First-principles data

intermetallic Sc$_5$CoAg$_4$(110) slab (P4/mmm, no. 123), 9.2 Å thick film / BEEF-vdW / magnetic moment per atom 0.0 μB/atom
vanadium zirconium chromium nitride (V$_2$ZrCrN$_4$) (Pmmm, no. 47) / TM / magnetic moment per atom 0.6 μB/atom
intermetallic Pd$_5$Ni$_7$(100) slab (C2/m, no. 12), 17.5 Å thick film / DFT (PBEsol) / magnetic moment per atom 0.6 μB/atom
intermetallic RhCo$_2$Pt, (100) slab, film thickness ~7 Å / hybrid DFT (HSE06) / magnetic moment per atom 1.5 μB/atom
RaCrS2, (001) film, about 9 Å thick (on the ordered crystal's own axes), with O for the outermost S / HSEsol / magnetic moment per atom 1.0 μB/atom
Mn2AlO6 (P-31m) / r2SCAN+rVV10 / magnetic moment per atom 0.6 μB/atom
Ni$_2$Ge$_3$O$_8$ (C2/m, no. 12) / TASK / magnetic moment per atom 0.3 μB/atom
chromium platinum boride (Cr$_2$Pt$_6$B), (111) slab, thickness t ≈ 14 Å (ordered-cell indices), W substitution at the outermost Cr sites / hybrid DFT (HSE06) / magnetic moment per atom 0.7 μB/atom
intermetallic Sc$_2$Co$_3$Ga (P6$_3$/mmc, no. 194) / hybrid DFT (HSE06) / magnetic moment per atom 0.7 μB/atom
cesium chromium telluride (CsCrTe$_2$) (R-3m, no. 166), (11-20) facet, 4.1 Å thick film / hybrid DFT (HSE06) / magnetic moment per atom 0.8 μB/atom
MnIrCoAl (F-43m), (110) surface, 8.3 Å film / DFT (r2SCAN) / magnetic moment per atom 1.2 μB/atom
intermetallic CoPd$_2$(110) slab (Immm, no. 71), 10.9 Å thick film / AM05 / magnetic moment per atom 0.9 μB/atom
intermetallic Ta$_2$Mo$_3$Fe (R-3m, no. 166) / DFT (r2SCAN) / magnetic moment per atom 0.5 μB/atom
intermetallic Co$_{10}$CuNi (Cm, no. 8) / DFT (PBEsol) (remark: doubtful: it relaxed to a cell whose proportions differ from the given one's by over 8%) / magnetic moment per atom 1.3 μB/atom
intermetallic CoCu$_8$(001) slab (I4/mmm, no. 139), 7.1 Å thick film / HSE12s / magnetic moment per atom 0.2 μB/atom
strontium silver vanadium telluride (SrAgVTe$_3$) (P2$_1$/m, no. 11), (010) facet, 4.2 Å thick film / DFT (r2SCAN) / magnetic moment per atom 0.3 μB/atom
intermetallic Ti$_5$MnRh$_4$(101) slab (P4/mmm, no. 123), 11.6 Å thick film / DFT (PBEsol) / magnetic moment per atom 0.0 μB/atom
intermetallic Ir$_3$Co(100) slab (Imm2, no. 44), 4.0 Å thick film / DFT (PBEsol) / magnetic moment per atom 0.6 μB/atom
iron cobalt nickel boride (FeCoNi$_6$B$_4$) (Amm2, no. 38) / DFT (PBEsol) / magnetic moment per atom 0.2 μB/atom
SmB2C2 (P4/mbm) / HISS / magnetic moment per atom 1.1 μB/atom
intermetallic Ni$_2$Cu(001) slab (I4$_1$/amd, no. 141), 10.5 Å thick film / DFT (PBEsol) / magnetic moment per atom 0.4 μB/atom
La$_2$Fe$_2$O$_3$S$_2$(100) slab (I4/mmm, no. 139), 5.9 Å thick film / DFT (r2SCAN) / magnetic moment per atom 0.9 μB/atom
FeB (iron monoboride) (Cmcm, no. 63), (100) facet, 8.5 Å thick film / DFT (PBEsol) / magnetic moment per atom 0.7 μB/atom
yttrium iron germanide (YFeGe$_2$) (R-3m, no. 166) / v2-sregTM (remark: not the ground state) / magnetic moment per atom 0.3 μB/atom